DFT results

formula & space group & system & theory & remark & result \\
\hline
Au$_{2}$NiSc$_{3}$Zn$_{3}$ & P$\bar{6}$2m, hexagonal & - & r²SCAN & - & field gradient's asymmetry (Sc) 0.02; field gradient Vzz (Au) 13.4 ×10²¹ V/m²; field gradient's asymmetry (Au) 0.00 \\
Cu$_{2}$O$_{7}$V$_{2}$ & Fdd2, orthorhombic & Cu 2p core level, reference: copper, in space group 225 & r²SCAN & Divalent Cu's line probably comes out about 2 eV too low, so even the shift's sign may be wrong & binding energy from the valence band top 930.72 eV; binding energy shift -1.98 eV; screening part of the shift -1.20 eV \\
GeIr$_{4}$TiZn$_{2}$ & P4/mmm, tetragonal & - & r²SCAN & - & field gradient Vzz (Ir) 2.49 ×10²¹ V/m²; field gradient's asymmetry (Ir) 0.16; quadrupole coupling size (Ir) 49.0 MHz; highest NQR line (Ir) 24.6 MHz \\
Mn3Ni5 & Cmmm & - & r²SCAN + SOC & - & magnetic anisotropy constant 0.15 MJ/m³; magnetic anisotropy energy 0.022 meV per magnetic atom; magnetic anisotropy field 0.50 T; magnetic hardness parameter 0.58; bound on the energy product 113 kJ/m³ \\
YO(NO3) & Pcca & at 300 K & r²SCAN+rVV10 & - & median free path (heat carriers) 6.9 nm; median lifetime (heat carriers) 2.6 ps \\
hexagonal InO$_{3}$Y & P6$_{3}$cm, hexagonal & indium on the yttrium site (InY), Wyckoff position 4b at (1/3, 2/3, 0.04), growth conditions that minimize the defect formation energy & r²SCAN with HSE06 band edges & - & formation energy with Fermi level at valence band top (charge +2) -0.14 eV; formation energy with Fermi level at valence band top (charge +1) -0.03 eV; formation energy with Fermi level at valence band top (charge 0) 0.58 eV \\
cubic ErSb (100)/SiO$_{2}$ (001) [I$\bar{4}$2d] & - & - & r²SCAN+rVV10 & - & interface dipole -0.86 eV \\
B$_{2}$IrLaRu & I$\bar{4}$m2, tetragonal & Ir-193 Moessbauer spectrometry & r²SCAN & - & quadrupole splitting (Ir) 6.48 mm/s; field gradient Vzz (Ir) 42.0 ×10²¹ V/m²; field gradient's asymmetry (Ir) 0.00 \\
CSe$_{2}$V$_{2}$ & R$\bar{3}$m, rhombohedral & - & r²SCAN + SOC & - & magnetic anisotropy constant 0.055 MJ/m³; magnetic anisotropy energy 0.013 meV per magnetic atom \\
RuTaV & I4mm, tetragonal & - & r²SCAN + SOC & - & orbital moments (spins along a, Ta) -0.008 μB \\
orthorhombic Cd$_{2}$GeAs$_{4}$ (001)/cubic BaS (100) heterostructure & - & - & r²SCAN+rVV10 with HSE06 band edges & - & valence offset (film less substrate) 1.31 eV; conduction offset (film less substrate) -1.02 eV \\
Ag$_{3}$Au & Pmmm, orthorhombic & - & r²SCAN & - & field gradient Vzz (Au) -6.09 ×10²¹ V/m²; field gradient's asymmetry (Au) 0.61; quadrupole coupling size (Au) 80.5 MHz; highest NQR line (Au) 42.7 MHz \\
AgCl$_{6}$Cs$_{2}$I & I4/mmm, tetragonal & - & r²SCAN+rVV10 shifted to the HSE06 gap & - & refractive index at 589 nm 0.86 \\
Ag$_{3}$Cl$_{8}$MnNa$_{3}$ & R$\bar{3}$m, rhombohedral & - & r²SCAN + SOC & - & orbital moments (spins along [110], Mn) 0.005 μB; orbital moments (spins along [1 −1 −0.42], Mn) 0.005 μB \\
amorphous O$_{66.67}$Hf$_{33.33}$ & - & calcium substitutional on hafnium (CaHf), site-averaged & r²SCAN & the same calculation in HSE06 failed its lab check; a learned potential made the glass & transition level above valence band (0/-1) 1.25 eV; transition level above valence band (-1/-2) 0.42 eV; transition level above valence band (0/-2) 0.84 eV \\
Ag$_{2}$GeHgS$_{3}$Te & Cm, monoclinic & - & r²SCAN+rVV10 & - & rms displacement along one axis at 298 K (Ag) 0.199 Å; rms displacement along one axis at 298 K (Hg) 0.188 Å; rms displacement along one axis at 298 K (Ge) 0.111 Å; rms displacement along one axis at 298 K (Te) 0.143 Å; rms displacement along one axis at 298 K (S) 0.138 Å \\
Ir$_{2}$TaZn & I4/mmm, tetragonal & - & r²SCAN & - & field gradient Vzz (Ta) -5.67 ×10²¹ V/m²; quadrupole coupling size (Ta) 435 MHz; highest NQR line (Ta) 93.1 MHz; field gradient Vzz (Ir) 11.0 ×10²¹ V/m²; field gradient's asymmetry (Ir) 0.00 \\
FeRh4PdGa2 & P4/mmm & - & r²SCAN + SOC & - & orbital moments (spins along c, Fe) 0.058 μB; orbital moments (spins along c, Rh) 0.029 μB; orbital moments (spins along a, Fe) 0.056 μB; orbital moments (spins along a, Rh) 0.036 μB; orbital moments (spins along a, Pd) 0.028 μB \\
monoclinic Bi$_{2}$O$_{11}$Te$_{4}$ & - & electrons in the conduction band & r²SCAN + SOC & The electrons are so heavy that they may hop rather than move in bands, which the calculation assumes & Seebeck coefficient at 900 K (doping 1e+18 per cm³) -771 μV/K; Seebeck coefficient at 900 K (doping 1e+19 per cm³) -573 μV/K; Seebeck coefficient at 900 K (doping 1e+20 per cm³) -374 μV/K; Seebeck coefficient at 900 K (doping 1e+21 per cm³) -174 μV/K \\
La2YPt & Pnma & - & r²SCAN & - & field gradient Vzz (Pt) 24.1 ×10²¹ V/m²; field gradient's asymmetry (Pt) 0.85 \\
Ba$_{2}$BiCa$_{2}$OP & I4mm, tetragonal & - & HSE06 + SOC & - & undoped Seebeck coefficient (300 K) -25 μV/K \\
amorphous (Bi$_{2}$O$_{3}$)$_{0.535}$(La$_{2}$O$_{3}$)$_{0.219}$(SiO$_{2}$)$_{0.246}$ & - & - & r²SCAN & a learned potential made the glass & static dielectric constant 21.688 \\
Ti2Ni2GaSb & I-42d & Ni vacancy & HSE06 & - & transition level above valence band (+2/+1) 0.05 eV; transition level below conduction band (+2/+1) 0.66 eV; transition level above valence band (+1/0) 0.18 eV; transition level below conduction band (+1/0) 0.53 eV \\
C13H12HgN8 & P-1 & - & r²SCAN+rVV10 & - & field gradient Vzz (Hg) -36.0 ×10²¹ V/m²; field gradient's asymmetry (Hg) 0.55; quadrupole coupling size (Hg) 337 MHz; highest NQR line (Hg) 177 MHz \\